Computed values

DD-RSH-CAM run on Ta3N5 [Cmcm], K on Ta's site, on the 8f site with 6 N neighbours at a mean 2.09 Å finished: distance from the K atom to its nearest neighbour, N (charge -2) = 2.40 Å, displacement of the K atom from the lattice site (charge -2) = 0.75 Å, distance from the K atom to its nearest neighbour, N (charge -4) = 2.25 Å, displacement of the K atom from the lattice site (charge -4) = 0.26 Å
PBEsol on HSE06 geometries run on zircon-type ZrSiO4, interstitial H, charge 0, spin 1/2, about C1 symmetry, nucleus: O with 1 Si at 1.61 Å and 2 Zr at 2.16 to 2.19 Å, 2.16 Å from the atom with the most spin (remark: this charge is never the stable one) finished: isotropic ¹⁷O hyperfine coupling a = 4.96 MHz, axial ¹⁷O hyperfine coupling b (A∥ = a + 2b) = -1.19 MHz, net spin on the atom (in its Voronoi cell) = 0.029 electrons
r²SCAN with semicore states run on non-crystalline In–Ga–Zn oxide with [In]:[Ga]:[Zn] = 10:1:1, O atom (bonded to 2 In and 1 Ga at 1.85 to 2.11 Å), defect-free, quenched sample 7 (remark: such values missed their lab check; a learned potential made the glass) finished: quadrupole coupling C_Q of ¹⁷O = 4.71 MHz
r2SCAN run on GaAlAs2 (P-4m2) with Be on 12.5% of the Ga sites (1.4×10²¹ cm⁻³), ordered alloy, periodic array of neutral dopants, at the undoped r2SCAN lattice, no spin-orbit coupling (remark: the same calculation in HSE06 missed its lab check) finished: calculated change in the band gap on doping (between the host-like band edges) = 0.077 eV
B2GP-PLYP-D3(BJ)//ωB97X-D3(BJ) run on gas-phase ion-pair formation e⁻ + TaCl4(NMe2) → TaCl4⁻ + NMe2⁺ (rearranged) + e⁻ (remark: not checked against measurements; a ground state's spin is unsure) finished: thermochemical threshold energy at 0 K = 7.45 eV
r²SCAN+rVV10//rev-vdW-DF2 run on CHC* → CH* + C* on the Mo/Si-terminated (110) facet of tetragonal MoSi2 (remark: not checked against measurements) finished: reaction energy (each species adsorbed separately) = -1.22 eV
r²SCAN+rVV10 run on isolated Cr adatom on a 1T-PtSe2 monolayer finished: distance to the nearest Se atom (at the easiest hop's saddle) = 2.49 Å, height above the clean surface's outermost atom (at the easiest hop's saddle) = 1.70 Å, Bader charge (at the easiest hop's saddle) = 0.69 e, magnitude of its Hirshfeld spin moment (at the easiest hop's saddle) = 4.70 μB
PBEsol on r²SCAN+rVV10 geometries run on a free-standing (0001) film of 6 cation layers cut from wurtzite (P63mc) ZnO, 2×2 cell, with 1 × (OH⁻ added on the positive face and H⁺ added on the negative face) per 36 Å² cell (remark: not checked against measurements; unsure, as the film's gap is nearly or fully closed in r2SCAN+rVV10; sensitive to the arrangement of H) finished: vacuum level at the polarization's positive face minus that at its negative face = -3.48 eV
rev-vdW-DF2 run on a-SiO2 (4.1 OH/nm²), band of the Si-O stretch of OH bonded to Si (mixed with the Si-O stretch of O bonded to Hf and Si; 2 modes per cell) at the reacting site after the step O-H* + O-Hf(C5H5)(NMe2)2* → (O)2Hf(C5H5)(NMe2)* + HNMe2 (earlier: HfCp(NMe2)3 binds at O-H and loses NMe2 as HNMe2), 1.5 nm² cell (remark: such values missed their lab check in r2SCAN+rVV10; one small patch, and a learned potential made the glass; the product may have lower forms) finished: harmonic wavenumber (intensity-weighted mean) = 943 cm-1
r2SCAN run on hafnium zirconate [Pc, #7], defect pair of a Ta atom occupying a Hf lattice site and a Ga atom occupying a Hf lattice site, an ordered alloy, in its lowest form at each charge (remark: not checked against measurements) finished: relaxation volume (charge -1, Fermi level at the valence band top) = -1.5 Å³, relaxation volume (charge -1, Fermi level at the conduction band bottom) = -3.6 Å³
PBEsol run on a single Fe adatom at a close-packed step of Ta(110) finished: distance to the nearest Ta atom (at the step's foot) = 2.32 Å, Bader charge (at the step's foot) = -0.60 e, magnitude of its Hirshfeld spin moment (at the step's foot) = 1.40 μB
ωB97M-V//ωB97X-D3(BJ) run on gas-phase dissociation In(NMe2)2⁺ → In(NMe2) + NMe2⁺ (rearranged) (remark: not checked against measurements; a ground state's spin is unsure) finished: dissociation energy at 0 K = -0.03 eV
r²SCAN-D4/SMD//B3LYP-D4 run on aqueous reaction CH3C(O)OOH + H16GeO2Si9 (SMILES O[Si]1(O)[SiH]2[SiH2][SiH]3[SiH2][SiH]([SiH2]2)[SiH2][GeH]1[SiH2]3) → CH3COOH + H16GeO3Si9 (SMILES O[Si]1(O)[O][GeH]2[SiH2][SiH]3[SiH2][SiH]([SiH2][SiH]1[SiH2]3)[SiH2]2), undissociated molecules at 1 mol/L in pure water, no explicit solvent (remark: checked against only a few measurements) finished: Gibbs energy of reaction at 25 °C = -432.9 kJ/mol
LAK on r²SCAN geometries run on amorphous Ga-Zn-O with Ga:Zn = 1:1, O atom (neighbours Ga at 1.90 Å (which has 4 O), Zn at 1.99 Å (4 O), Zn at 2.00 Å (4 O), Zn at 2.04 Å (3 O); 3.24 Å from the defect) at an O vacancy with one H 2.5 Å away (charge 0; as H on metal; the missing O was bonded to 1 Ga and 2 Zn; the metals nearest to the vacant site are Ga at 1.6 Å, Zn at 1.7 Å, Zn at 2.3 Å, Ga at 3.2 Å and Ga at 3.4 Å) (remark: not checked against measurements; a learned potential made the glass; this form is never the stable one in HSE06) finished: isotropic ¹⁷O hyperfine coupling = -30.3 MHz, principal ¹⁷O hyperfine value (smallest in size) = -22.2 MHz, principal ¹⁷O hyperfine value (middle in size) = -22.4 MHz, principal ¹⁷O hyperfine value (largest in size) = -46.4 MHz
LAK on r²SCAN geometries run on bulk AlN (P63mc) in which tin occupies 2.78% of the aluminum positions (impurity density 1.3×10²¹ cm⁻³), periodic array of neutral dopants, at the undoped r2SCAN lattice, no spin-orbit coupling (remark: not checked against measurements) finished: calculated mean energy of the majority-spin Sn s level in the gap (above the valence band edge) = 3.79 eV, calculated bottom of the majority-spin Sn s level in the gap (above the valence band edge) = 3.62 eV, calculated top of the majority-spin Sn s level in the gap (above the valence band edge) = 3.86 eV, filling of the majority-spin Sn s level in the gap = 100 %, share on Sn of the majority-spin Sn s level in the gap = 32 %
DD-r²SCAN run on bixbyite indium sesquioxide [Ia-3, #206], defect pair of interstitial H and a N atom occupying an O lattice site, net spin 1 μB at charge +1 and 0 μB at charge 0, in a metastable form at charge +1 (remark: one charge is never the lowest (negative U); such values missed their lab check) finished: relaxation energy (charge +1, from the geometry of charge 0) = 0.85 eV, Huang Rhys factor (charge +1, from the geometry of charge 0) = 25, effective phonon energy (charge +1, along the +1/0 configuration coordinate) = 29 meV, relaxation energy (charge 0, from the geometry of charge +1) = 1.08 eV, Huang Rhys factor (charge 0, from the geometry of charge +1) = 28, effective phonon energy (charge 0, along the +1/0 configuration coordinate) = 34 meV
HISS run on monoclinic gallia, defect pair of a vacancy on the O sublattice and a C atom occupying an O lattice site, on the O site with 3 Ga neighbours at a mean 1.91 Å and the O site with 4 Ga neighbours at a mean 2.01 Å, net spin 1 μB at charge +1 and 0 μB at charge 0, in a metastable form at charge 0 (remark: one charge is never the lowest (negative U); the host also self-traps holes; such values missed their lab check) finished: emission width at 0 K (hole capture at charge 0) = 0.59 eV
rev-vdW-DF2 run on SiH3SiHSiH3 on Si-terminated CoSi2(111) with 5.4 Co atoms per nm² preadsorbed, 1.12 nm² cell (remark: an adsorbed state may be short-lived) finished: net Bader charge on the adsorbate = 0.27 e, work function change on adsorption = -0.33 eV, highest harmonic wavenumber of the adsorbate = 2171 cm-1
LAK on r²SCAN geometries run on amorphous In-Zn oxide (In:Zn = 2:1), In atom (neighbours O at 2.08, 2.08, 2.16 and 2.29 Å; H at 1.81 Å; nearest metal In at 2.99 Å; 1.81 Å from the defect) at an O vacancy with one H 2.7 Å away (charge 0; as H on metal; the missing O was bonded to 3 In; the metals nearest to the vacant site are In at 1.7 Å, Zn at 2.4 Å, In at 2.5 Å, Zn at 2.5 Å and Zn at 3.2 Å) (remark: not checked against measurements; a learned potential made the glass; the structure isn't a minimum in HSE06; it may ionize in a larger cell; the isotropic part lacks core polarization; this form is never the stable one in HSE06) finished: isotropic ¹¹⁵In hyperfine coupling = -167 MHz, principal ¹¹⁵In hyperfine value (smallest in size) = -148 MHz, principal ¹¹⁵In hyperfine value (middle in size) = -174 MHz, principal ¹¹⁵In hyperfine value (largest in size) = -179 MHz
HSE06 on r²SCAN geometries run on amorphous In-Zn-O with In:Zn = 1:3, O atom (bonded to 2 In and 1 Zn; 2.97 Å from the defect) at an O vacancy (charge +2; the missing O was bonded to 1 In and 3 Zn; nearest metals Zn at 2.2 Å, Zn at 2.4 Å, Zn at 2.4 Å, In at 2.6 Å and Zn at 3.1 Å) (remark: such values missed their lab check; a learned potential made the glass; the sign means little, as η is near 1) finished: quadrupole coupling C_Q of ¹⁷O = 6.10 MHz
r²SCAN on HSE06 geometries run on wurtzite gallium(III) nitride [P63mc, #186], K atom occupying a Ga lattice site, charge 0, spin 1, about Cs symmetry, nucleus: Ga with 4 N at 1.92 to 1.96 Å, 1.96 Å from the atom with the most spin, mean of 2 alike finished: quadrupole coupling eQVzz/h of ⁶⁹Ga = 17.5 MHz, net spin on the atom (in its Voronoi cell) = -0.005 electrons
RPBE//rev-vdW-DF2 run on SiH2Cl2* → SiH2Cl* + Cl* on Br-precovered, Si-terminated TaSi2(10-12) (7.9 Br/nm²), 1.53 nm² cell (remark: the layer has a lower arrangement that the search missed; the surface itself rearranges; the layer rearranges into a higher form than its reference, and a lower one may exist; may include a further rebuilding of the surface; only an estimate, as no saddle converged; it binds differently on the clean surface) finished: energy of the transition state less that on the clean surface, both relative to the gas = 3.36 eV
optB88-vdW//rev-vdW-DF2 run on Cu(P(CH3)3)Cp adsorbed on Al/Cu-terminated θ-CuAl2(101) (remark: the same calculation in rev-vdW-DF2 missed its lab check; a bond is so stretched that an adsorbate may be little more than its pieces; some starts fell apart, so it may be short-lived) finished: formation energy (against Cu(P(CH3)3)Cp(g)) = -1.87 eV, formation energy (against Cu(s), CH4(g), PH3(g) and H2(g)) = 5.83 eV
LAK on r²SCAN geometries run on amorphous Ga-Zn oxide (Ga:Zn = 1:5), Zn atom (bonded to 4 O at 1.94 to 2.03 Å) (the higher in coupling of 2 such), defect-free, quenched sample 7 (remark: such values missed their lab check; a learned potential made the glass) finished: quadrupole coupling C_Q of ⁶⁷Zn = 22.8 MHz
optB86b-vdW on r²SCAN geometries run on nickel disilicide [Fm-3m, #225], Be atom occupying a Si lattice site, rich limits set by the pure elements or spontaneous vacancies, ignoring other compounds (remark: not checked against measurements) finished: solution energy (Ni-rich, Be from bulk Be) = -1.01 eV, solution energy (Si-rich, Be from bulk Be) = -0.52 eV
BEEF-vdW on rescaled rev-vdW-DF2 geometries run on Rh in place of one Ru atom 0.3 Å below the Ru(10-11) surface (remark: the same calculation in rev-vdW-DF2 missed its lab check on pure metals) finished: substitution energy (Rh taken from solid Rh, Ru returned to solid Ru) = -0.38 eV, segregation energy (from the like site 4.4 Å deep, negative if this site is favored) = -0.37 eV
HSE06 ΔSCF on r²SCAN+rVV10 geometries run on GaAs(110) with coadsorbed OH and H, one on each first-layer Ga and As atom, respectively, In atom (in C2H6In; bonded to 2 C, and to 2 O of the surface) of the adsorbed product of the step O-H* + InMe3 → O-InMe2* + CH4, coverage 0.74 per nm² (remark: its lab check passed, but had no case like this; the surface is metastable, as it has a lower form; its calibration, in a metal, may not carry over; the product may have lower forms) finished: core-level In 3d5/2 binding energy (from the vacuum level of the adsorbate-free surface, calibrated to one measured line) = 448.85 eV
HSE06 on r²SCAN geometries run on amorphous In-Ga-O with In:Ga = 1:1, O atom (bonded to 3 Ga; 2.49 Å from the defect) at interstitial H (charge -1; as H on metal; nearest metals Ga at 1.7 Å, In at 1.9 Å, Ga at 2.9 Å, Ga at 3.0 Å and In at 3.5 Å) (remark: such values missed their lab check; a learned potential made the glass; usually not the lowest form at this charge) finished: quadrupole coupling C_Q of ¹⁷O = 5.11 MHz
PBE0-D3(BJ)//ωB97X-D3(BJ) run on the gas-phase oxidative addition Ru(Me-amd)2(CO) + HI → RuH(Me-amd)2I(CO), Me-amd: N,N'-dimethylacetamidinate (remark: the same calculation in ωB97M-V missed its lab check on transition metals' reaction enthalpies; the path may end in a higher isomer of the product) finished: reaction enthalpy at 298 K = -90.4 kJ/mol
HISS run on O-site C with added F close to the a-SiO2/a-InGaZnO4 interface, 1.7 Å into the amorphous InGaZnO4 from interface 1 (remark: one site in one model; the passivant doesn't stay bonded at the defect; includes a wider rearrangement of the stack; not checked against measurements) finished: binding energy (positive if bound) relative to a free F atom (charge 0 before and after) = 4.09 eV, binding energy (positive if bound) relative to a free F atom (charge -1 before and after) = 4.01 eV, binding energy (positive if bound) relative to a free F atom (Fermi level at the CBM of amorphous InGaZnO4) = 4.01 eV
HSE06 run on CdMg3Te4 [P-43m, #215], Pt atom occupying a Mg lattice site, an ordered alloy finished: highest stable charge = 1 e
optB88-vdW//rev-vdW-DF2 run on SiH3OC(CH3)(CHC(CH3)(O))* → acac* + SiH3* on Ir(100), acac: acetylacetonate (remark: the same calculation in rev-vdW-DF2 missed its lab check; a lower, chelated state may have been missed; the path may rise further; it probably has a faster way to split; only an estimate, as no saddle converged; a reactant or product has no intact minimum; further bonds break past the saddle) finished: activation barrier from the adsorbed reactant = 0.14 eV